Simulation summary

compound & symmetry & case & functional & remark & distance from the P atom to its nearest neighbour, Sn (charge 0) [Å] & displacement of the P atom from the lattice site (charge 0) [Å] & distance from the P atom to its nearest neighbour, Sn (charge -1) [Å] & displacement of the P atom from the lattice site (charge -1) [Å] \\
\hline
rutile SnO2 & #136 & P_O & DD-RSH-CAM & this charge state isn't settled & 2.32 & 0.30 & 2.32 & 0.65 \\